Calculated properties

## Mo2VTa3 (space group P4/mmm)
SCAN results
ΔH_f: -0.13 eV/atom